Calculated properties

NbMoCo6 (P4/mmm) was studied in RPBE (remark: doubtful: it includes the strain energy of another functional's geometry), where its ΔHf equals -0.1 eV/atom.
RuSb4 (P-1) was studied in GGA-PBE (remark: doubtful: so small a gap may close between the k-points), where its calculated bandgap energy equals 0.0 eV.
Within GGA-PBEsol, MgZn5O6 (P3m1) (+3% biaxial strain in the (10-10) plane) is found to have a c lattice constant of 16.06 Å, a density of 5.085 g/cc, a ⟨dNN⟩ of 1.989 Å, a distance from magnesium to the closest atom in its first coordination shell of 1.972 Å, a d_max from Mg to its first coordination shell of 2.010 Å and a lattice strain Δd/d0 of the (10-10) planes of -3.293 %.
SiC5 (P3m1) was studied in r²SCAN, where its volume per atom equals 7 Å³/atom.
cubic barium stannate (Pm-3m) (-0.5% uniaxial strain along [001]) was studied in GLLB-SC (remark: doubtful), where its hole effective mass (harmonic mean over directions) equals 1.294 m0.
Ni2PtFe3 (P4/mmm) (on the lattice of Fe3PtPd2) was studied in LAK, where its net magnetization equals 1.9 μ_B/atom.
Within PET-OMat-S (machine-learned potential), L10 ZnPt (-2% biaxial strain in the (001) plane) is found to have a frequency of the lowest Γ-point optical mode (negative values denote imaginary frequencies) of 146.1 cm^-1.
CrGaP (P-62m) was studied in LAK (remark: doubtful: it includes the strain energy of another functional's geometry), where its ΔHf equals 0.2 eV/atom.